Simulation summary

compound & space group & case & functional & remark & result \\
\hline
amorphous mixed oxide of indium, gallium and zinc in the atomic proportions 1:2:1 & - & O vacancy (charge +1; the missing O was bonded to 1 In, 2 Ga and 1 Zn; nearest metals Ga at 1.8 Å, In at 2.4 Å, Ga at 2.4 Å, Zn at 2.4 Å and Ga at 3.5 Å) & LAK on r2SCAN geometries & not checked against measurements; a learned potential made the glass; this form is never the stable one in HSE06 & rms EPR linewidth ΔB$_{rms}$ (whole pattern, In, Ga and H hyperfine structure) 86.9 mT; residual In, Ga and H hyperfine-induced ESR width without the dominant nucleus (SD of the full spectrum about its centre) 9.4 mT; effective fraction of the ~170-atom cell over which the spin is delocalised (participation ratio) 0.034 \\
reaction HCl* → Cl* + H* on Al-terminated θ-CuAl2(001) precovered with 9.6 Cl per nm² & - & slab cell with a surface area of 1.46 nm² & harmonic transition-state theory on rev-vdW-DF2 & this method missed its lab check on clean surfaces' barriers; the surface itself rearranges; the layer has a lower arrangement that the search missed; may include a further rebuilding of the surface & base-10 logarithm of the forward reaction rate constant in s⁻¹ at 200 °C 6.1; base-10 logarithm of the forward reaction rate constant in s⁻¹ at 300 °C 7.1; base-10 logarithm of the forward reaction rate constant in s⁻¹ at 400 °C 7.8 \\
hydroxylated ($\bar{1}$11) surface of monoclinic ZrO$_{2}$ with 4.5 bridging OH groups per nm² & - & C atom (bonded to 3 H and C; one of 2 alike) of intact adsorbed iPrOH, adsorbate coverage of 0.75 per nm² & r2SCAN on r2SCAN+rVV10 geometries & a bond of the surface opens & ground-state Bader charge of C 0.15 e; atoms-in-molecules (AIM) charge on C with the core vacancy present and its charge counted -1.08 e; increase in the adsorbate's Bader electron population with the core hole (an overestimate of the charge transfer) 0.11 \\
O-O dimer formed by self-trapped holes (peroxide, defect charge +2) in an amorphous oxide with cation ratio In:Ga:Zn = 5:1:3 & - & residing within a few Å of oxygen at the upper edge of the valence band, initially bound to zinc at 1.90, 1.94 and 1.95 Å and to indium at 2.64 Å & DFT (r2SCAN) & a learned potential made the glass; not checked against measurements, and a related check on crystals missed; one site in one model & charge-state transition level (0/+2) under the CBM 0.96 eV; charge-state transition level (0/+2) referenced to the VBM 0.12 eV \\
TaNi2Te3 & P21/m & r2SCAN structure, axes b < a < c & r2SCAN + SOC + Boltzmann transport with a constant mean free path & not checked against measurements; without dispersion, so weakly bound layers or chains may lie too far apart & transverse ordinary magnetoresistance Δρ/ρ$_{0}$ (three-axis mean, B × mean free path = 100 T·nm) 2.7 %; transverse ordinary magnetoresistance Δρ/ρ$_{0}$ (three-axis mean, B × mean free path = 1000 T·nm) 74 %; longitudinal orbital MR ratio [ρ(B) − ρ(0)]/ρ(0) at Bℓ = 100 T nm, three-axis mean 2.2 %; longitudinal orbital MR ratio [ρ(B) − ρ(0)]/ρ(0) at Bℓ = 1000 T nm, three-axis mean 49 % \\
substrate-free HfO$_{2}$ film 8 cation layers thick, cut parallel to the (110) plane of the monoclinic P21/c crystal & - & NH-for-O exchange at a coverage of 1 per 38 Å² on each surface & HSE06 on r2SCAN+rVV10 geometries & not checked against measurements; sensitive to the arrangement of H; the k-mesh can miss a band edge & depth of the bulk conduction band minimum below the mean vacuum level of the two faces 0.91 eV \\
α-AlF$_{3}$ & - & interstitial ruthenium atom ($\mathrm{Ru_{i}}$) & DD-RSH-CAM & a lower state may be missing; less sure for a partly filled d or f shell; the host's gap may be too wide; this method missed its lab check & charge-state transition level (−4/−2) referenced to the VBM 14.41 eV; charge-state transition level (−4/−2) under the CBM 1.10 eV \\
4H-SiC & - & erbium-for-silicon substitution ($\mathrm{Er_{Si}}$), Wyckoff 2a site, 4-fold coordinated by C, mean neighbour distance 1.88 Å & hybrid DFT (HSE06) & - & nearest-neighbour Er–C distance, charge state +1 2.22 Å; off-center displacement of Er (charge state +1) 0.23 Å; nearest-neighbour Er–C distance, charge state 0 2.19 Å; off-center displacement of Er (charge state 0) 0.19 Å; nearest-neighbour Er–C distance, charge state -1 2.20 Å; off-center displacement of Er (charge state -1) 0.07 Å \\